H-passivated Si(100)-2×1 (one H on every dimer atom) after an uptake of 0.8 HCl/nm², recoil ejection of SiH2 from the surface, single 6.438 eV recoil event, entire SiH<sub>2</sub> fragment knocked perpendicularly away from the surface, initially held by 2 Si–Si bonds with its Si atom 1.78 Å lower than the highest atom, lateral cell area 1.18 nm², 0 K
functional: r2SCAN molecular dynamics
local moment μ(SiH<sub>2</sub>) (within atomic spheres, t = 8.47 fs): 0.00 μB
local moment μ(SiH<sub>2</sub>) (within atomic spheres, t = 18.21 fs): 0.00 μB
local moment μ(SiH<sub>2</sub>) (within atomic spheres, t = 29.14 fs): 0.00 μB
local moment μ(SiH<sub>2</sub>) (within atomic spheres, t = 47.27 fs): 0.00 μB
local moment μ(SiH<sub>2</sub>) (within atomic spheres, t = 87.03 fs): 0.00 μB
local moment μ(SiH<sub>2</sub>) (within atomic spheres, t = 157.49 fs): 0.00 μB